Task: estimate the PET-OMat-S (machine-learned potential) result for orthorhombic PdAu₅Ni₄ (Cmmm, no. 65).
Answer: G_VRH 37.44 GPa, Hill-averaged Young's modulus 104.1 GPa, VRH Poisson's ratio 0.390, polycrystalline longitudinal sound velocity 3.734 km s⁻¹, polycrystalline transverse sound velocity 1.586 km s⁻¹ and elastic Debye temperature θD 217.4 K

Task: estimate the vdW-DF2 result for orthorhombic MgHgZn₂Te₄ (Amm2, no. 38) (+2% biaxial strain in the (010) plane, other dimensions held).
Answer: calculated smallest valence-to-conduction band gap at the same k-point 0.414 eV

Task: estimate the SevenNet-l3i5+D3(BJ) (machine-learned potential) result for monoclinic C₂H₈CdI₂N₄Te₂ (P2₁/c, no. 14).
Answer: G_VRH 4.20 GPa, Hill-averaged Young's modulus 11.13 GPa, VRH Poisson's ratio 0.324, polycrystalline longitudinal sound velocity 2.098 km s⁻¹, polycrystalline transverse sound velocity 1.070 km s⁻¹ and elastic Debye temperature θD 139.1 K

Task: estimate the DFT-r2SCAN result for Co7Au (Fm-3m).
Answer: crystal density 10.76 g cm⁻³, mean nearest-neighbour (NN) spacing 2.553 Å, cell length a 7.220 Å and average nearest-neighbor distance at the 12-coordinate Au site 2.553 Å